First-principles data

We ran r2SCAN on Pd3Te2 (space group R32) and found that its mean density of states in a window of roughly ±0.2 eV centred on E_F is 0.331 states/eV per atom, its isotropically averaged Drude plasma energy is 3.742 eV, its ab-plane unscreened plasma frequency is 3.691 eV, its unscreened plasma frequency along c is 3.842 eV, its ρ × λ (directional average) is 21.93 10⁻¹⁶ Ω m² and its ρλ perpendicular to the c-axis is 22.18 10⁻¹⁶ Ω m². When Cr2S3 (space group R-3c) is calculated with HSE06, the largest local spin magnetic moment μ_spin is 3.073 μ_B. As measured, Cr2S3 (β, R-3) has an ordered moment of 1.36 μB (for Cr, 4.2 K, Cr II site). We ran r2SCAN-L on Mg2PbSe3 (space group C2/m) and found that its V/N is 23.3 Å³ per atom. We ran r2SCAN on PbHg2ZnS4 (space group Pmm2) and found that its enthalpy of formation is -0.45 eV/atom. When TiCu3 (space group P4/mmm) is calculated with vdW-DF-cx (remark: doubtful), the net spin moment is 0.22 μB/atom. We ran r2SCAN on NaLiAgSb (space group F-43m) and found that its calculated lowest direct band-gap energy E_dir is 0.450 eV. We ran PET-OMat-S (machine-learned potential) on Ga7N3Sb4 (space group R3) and found that its elastic constant C44 is 30.03 GPa, its ω_max(Γ) of the simulation cell is 474.4 1/cm, its VRH Poisson's ratio is 0.268, its v_L (polycrystal) is 4.524 km/s, its polycrystalline transverse sound velocity is 2.549 km/s and its elastic Debye temperature θ_D is 309.8 K. When La2NiZn (space group R3m) is calculated with PBEsol (remark: without LO-TO splitting), the top zone-centre optical mode is 201 1/cm. We ran AM05 on CaNa2SiSTe3 (space group Cm) and found that its V/N is 28.1 Å³ per atom. When ferroelectric LiNbO3 (space group R3c) (+2.4% uniaxial strain along [0001]) is calculated with PET-OMat-S (machine-learned potential), the strain-induced change in total energy is 3.357 meV/atom and the uniaxial stress (+ tensile, − compressive) is 4.195 GPa. When Hg4STe3 (space group P3m1) is calculated with PET-MAD-S 1.6 (machine-learned potential), the V/N is 33.2 Å³ per atom. We ran SevenNet-0 (machine-learned potential) on KAuO2 (space group Cmcm) and found that its enthalpy of formation is -0.84 eV/atom. We ran HSE06 on Hf2TiSiO8 (space group I-4m2) (at 6 gigapascals) and found that its calculated lowest direct band-gap energy E_dir is 5.627 eV. When Nb2Ru3Al (space group Cmmm) is calculated with r2SCAN, the mean density of states in a window of roughly ±0.2 eV centred on E_F is 0.562 states/eV per atom, the isotropically averaged Drude plasma energy is 3.754 eV and the ρ × λ (directional average) is 15.34 10⁻¹⁶ Ω m². We ran PET-OMat-S (machine-learned potential) on CGe3 (space group P-4m2) and found that its G_H is 50.78 GPa, its modulus of elasticity (Hill average) is 128.6 GPa, its elastic constant C11 is 143.9 GPa, its elastic constant C12 is 66.52 GPa, its elastic constant C13 is 66.34 GPa and its elastic constant C33 is 139.2 GPa. When ScGaAlN3 (space group Imm2) ((001) plane strained biaxially by -1%) is calculated with r2SCAN, the longest N bond length in the first coordination shell is 2.197 Å and the perpendicular strain ε_⊥ along the (001) normal is 0.446 %.